Simulation summary

Within ωB97X-D3(BJ), gaseous Y(SiH3)Cl2⁻ (doublet, anion of: dichloro(silyl)yttrium) is found to have a Y-Si distance of 2.918 Å, a Y-Cl distance (center to ligand) of 2.501 Å, a Cl-Y-Cl angle of 117 degrees, a smallest Cl-Y-Si angle of 110 degrees and a largest Cl-Y-Si angle of 111 degrees.